SrZr₂O₅ (P1, triclinic)
functional: DFT-r2SCAN
magnetic moment per atom: 0.0 μB/atom